Simulation summary

r2SCAN+rVV10 run on HfCl4 adsorption on the pristine TiN(111) slab with Ti termination, associative (non-dissociative) adsorption at 1.08 nm⁻² (remark: the program warned about an electronic state; partly dissociated, with a bond stretched by over 18%; may include a change of the slab's magnetic state; the slab's magnetism is unchecked; the slab's magnetism is probably much exaggerated; at best metastable, as a reacted form is lower in r2SCAN+rVV10) finished: shortest bond length between an Hf atom of the adsorbate and an Ti atom of the surface = 2.67 angstrom, shortest bond length between an Cl atom of the adsorbate and an Ti atom of the surface = 2.50 angstrom, largest adsorption-induced change in Hf-Cl bond length = 0.549 angstrom